Calculations on halite-type ZnO with cobalt replacing 16.7% of the host cations (stress-free, one quasi-random Zn40Co8O48 cell) with DFT (LDA) (remark: not checked against measurements) yield an a of 4.199 Å.

Calculations on germanium(IV) nitride [No. 176] (β-Si3N4-type structure) with RPBE yield a lattice constant a of 8.175 Å and a c-axis lattice parameter of 3.131 Å.